Simulation summary

crystal; space group; system; method; remark; E_f [eV]
CaPdSeO6; P312; neutral H at an interstitial site, 27-atom cell, chemical potentials of the pure elements; r2SCAN+D3(BJ); -; -0.23
intermetallic Au3InSnBi; R3; neutral interstitial Bi, 24-atom cell, chemical potentials of the pure elements; HSE06; doubtful: it includes the strain energy of another functional's geometry; 0.11
intermetallic YPt9Ga2; P4/mmm; neutral Pt vacancy (site 2 of 4), 24-atom cell, chemical potentials of the pure elements; r2SCAN; -; 1.03
lanthanum manganese iridium silicide (La2MnIr3Si4); P-4m2; neutral Mn on the La site, 30-atom cell, chemical potentials of the pure elements; PET-OMat-S (machine-learned potential); -; 3.43
intermetallic Ca2Rh3PtSn4; P-4m2; neutral Pt on the Rh site (4-fold site), 30-atom cell, chemical potentials of the pure elements; HSE06; doubtful: it includes the strain energy of another functional's geometry; 0.06
Zr2MnIr2NiAl2; P-4m2; neutral Ir vacancy (site 2 of 2), 32-atom cell, chemical potentials of the pure elements; r2SCAN; doubtful: the cells may be in different spin or electronic states, so their differences needn't come from the stated change; 1.35
gold thallium antimonide (AuTlSb); Pna21; neutral Tl on the Sb site (site 2 of 2), 24-atom cell, chemical potentials of the pure elements; HSE06; doubtful: it includes the strain energy of another functional's geometry; 0.63
VCl2I; Amm2; neutral I interstitial, 32-atom cell, from the pure elements; HSE06+D3(BJ); doubtful: it includes the strain energy of another functional's geometry; 1.47
europium nickel germanide (EuNiGe3); I4mm; neutral Xe at an interstitial site, 25-atom cell, chemical potentials of the pure elements; PBEsol; -; 8.70
GaAlAsSb; P-4m2; neutral Cu interstitial, 32-atom cell, from the pure elements; PET-OMat-S (machine-learned potential); -; 1.19
hafnium gallium carbide (Hf10Ga6C); P-31m; neutral Hf vacancy (site 3 of 3), 34-atom cell, chemical potentials of the pure elements; PBEsol; -; 4.41
magnesium cadmium mercury telluride (MgCd2HgTe4); Pm; neutral Te vacancy (next to 3 Cd and 1 Mg), 32-atom cell, chemical potentials of the pure elements; vdW-DF2; doubtful: it includes the strain energy of another functional's geometry; 1.56
cadmium zinc telluride (CdZn4Te5); Cm; neutral Te vacancy (site 2 of 5), 30-atom cell, chemical potentials of the pure elements; PET-OMat-S (machine-learned potential); -; 2.25
intermetallic Pd7Au6Sn3; P4/mmm; neutral Sn vacancy (next to 4 Au and 8 Pd), 32-atom cell, chemical potentials of the pure elements; r2SCAN+SOC; doubtful: it includes the strain energy of another functional's geometry; 1.77
CdHgTe2; P3m1; neutral Te vacancy (site 2 of 6), 36-atom cell, from the pure elements; HSE06; doubtful: it includes the strain energy of another functional's geometry; 3.28
cadmium tin oxide (CdSnO2); P1; neutral Sn vacancy (site 1 of 3), 24-atom cell, chemical potentials of the pure elements; rev-vdW-DF2; -; 5.49